Computed values

| Crystal | Space group | Case | Theory | Result |
|---|---|---|---|---|
| WAl12 | Im-3 | Ta substituting for W, 1 in 4 | GGA-PBE | cell parameter a 7.610 angstrom; average bond length at the dopant site (12 nearest neighbors) 2.761 angstrom; change in average atomic volume 0.716 % |
| CoPtNi₂Si₄ | #6 | Ga incorporated on the Si sublattice (site 2 of 4), doped with 6.25% gallium | r²SCAN | cell parameter a 5.209 angstrom; lattice parameter b 3.347 angstrom; c 5.824 angstrom; average bond length at the dopant site (8 nearest neighbors) 2.510 angstrom; change in average atomic volume 0.604 % |
| NiTeSe | #156 | - | GGA-PBEsol | cell parameter a 3.696 angstrom; c 4.897 angstrom |
| MgZn₂O₃ | #156 | Fe incorporated on the Zn sublattice (site 4 of 4), doped with 25% iron | GGA-PBEsol | cell parameter a 3.237 angstrom; c 15.71 angstrom; average bond length at the dopant site (4 nearest neighbors) 1.985 angstrom; change in average atomic volume 0.131 % |
| MnNiTi₂O₆ | #146 | Cu incorporated on the Ni sublattice, 1/4 substitution | GGA-PBE | cell parameter a 5.097 angstrom; c 14.08 angstrom; average bond length at the dopant site (6 nearest neighbors) 2.186 angstrom; change in average atomic volume 0.055 % |
| AlGaAs₂ | #119 | Hg incorporated on the Al sublattice, 1/8 substitution | GGA-PBE | cell parameter a 8.142 angstrom; c 11.63 angstrom; average bond length at the dopant site (4 nearest neighbors) 2.634 angstrom; change in average atomic volume 1.340 % |
| TiTa₂Co₉ | #156 | - | GGA-PBEsol | cell parameter a 4.636 angstrom; c 7.536 angstrom |
| In₃GaP₄ | #215 | - | GGA-PBEsol | cell parameter a 5.767 angstrom |